Simulation summary

Formula; Symmetry; System; Theory; Remark; Result
rutile SnO2; P42/mnm, no. 136; Bi-for-Sn substitution, in its lowest form at each charge; DD-r2SCAN; not checked against measurements; "trace of the relaxation volume tensor for q = +1, EF at the VBM 2.6 Å^3; Ω_rel for q = +1 with EF at the conduction-band minimum 11.2 Å^3; dΔE_f/dε for (001) in-plane biaxial strain (positive in tension), q = +1, εF = 0 at the VBM -21 meV/%; linear coefficient of E_f(ε) for uniaxial stress in the [100] direction, ε > 0 in tension, charge state +1, εF at the VBM -4 meV/%"
bare AlN(10-10) surface; -; As atom (bonded to 3 H, and to Al of the surface) of intact adsorbed AsH3, coverage 1.08 per nm²; r2SCAN+rVV10; at best metastable, as a reacted form is lower; "smallest bonded As–H distance 1.50 Å; As-H bond length (max) 1.51 Å; As–Al(surf) bond length 2.61 Å; vertical distance above the highest heavy atom of the adsorbate-free surface 2.3 Å"
monoclinic HfO2; -; H–vacancy complex (H_{i}–V_{O}), on the O site with 3 Hf neighbours at a mean 2.08 Å, net spin 0 μB at charge +3 and 1 μB at charge +2; DFT-HSE06; "one charge is never the lowest (negative U); the pair isn't bound at some charges; such barriers missed their lab check, and real ones can be far lower"; "classical barrier for electron capture at charge state +3 (configuration-coordinate diagram) 0.21 eV; nonradiative electron capture barrier in the Marcus approximation, charge state +3 before capture 0.16 eV"
MoP; P-6m2; Mn on Mo's site; DFT-r2SCAN; -; "q_Bader(Mn) 0.83 e; μ(Mn) 2.87 Bohr magnetons; V_rel -1.1 Å^3; nearest Mn–P separation 2.43 Å"